DFT results

According to r2SCAN-L, Cu2Nb in P6/mmm has a volume of 13.7 Å³ per atom. At the PET-MAD-S 1.6 (machine-learned potential) level, NaRbTeCl6 in P312 shows a volume of 33.6 Å³ per atom. At the DFT-r2SCAN level, Ga2In2NSb3 in P3m1 (+3.6% shear strain between [11-20] and [0001]) shows a calculated band gap of 0.00 eV. According to DD-r2SCANH, InAgSiS4 in I-4 (on the lattice of AgInSiSe4) has a calculated smallest direct gap of 3.566 eV. At the PBEsol+D3(BJ) level, Mg4SiGeO8 in P3m1 (remark: doubtful: it includes the strain energy of another functional's geometry) shows an energy of formation of -2.62 eV per atom. According to DFT-PBEsol, Pb4SrBaTe6 in C2/m (remark: doubtful) has a mean electronic relative permittivity of 15.74 and a long-wavelength refractive index (mean over directions) of 3.968. At the DFT-PBEsol level, alpha-ThSi2-type lanthanum digermanide (+0.5% uniaxial strain along [001]) shows a density of states within about 0.2 eV of the Fermi level of 0.384 states/eV per atom. At the DFT-HSE06 level, CdAgCuGeTe4 in I-4 shows an energy of formation of -0.29 eV per atom. At the DFT (LDA) level, BAlPSb in R3m (remark: without LO-TO splitting) shows a top optical phonon of 687 cm⁻¹. At the SG4 level, Cd2Zn2Se3Te in Pm shows a calculated band gap of 0.17 eV. According to DFT-PBEsol, ordered CdS0.5Te0.5 in R-3m has a lowest optical phonon at the zone centre (negative if imaginary) of 43.93 cm⁻¹. At the HSE06+D3(BJ) level, InGaTe3 in Cmc21 (+1.5% uniaxial strain along [100]) (remark: without LO-TO splitting) shows a top optical phonon of 243 cm⁻¹. According to DFT-r2SCAN, B2Al4N3As3 in P3m1 (remark: without LO-TO splitting) has a top optical phonon of 1054 cm⁻¹. At the DFT-PBEsol level, Al2Ga5As4Sb3 in R3m (-1% biaxial strain in the (10-10) plane) (remark: without LO-TO splitting) shows a top optical phonon of 367 cm⁻¹. At the rSCAN level, Bi2Sn2Te5 in P-3m1 shows a mean electron mass of 0.16 electron masses. According to DFT (LDA), NiCu3 in I4/mmm has a volume of 10.6 Å³ per atom.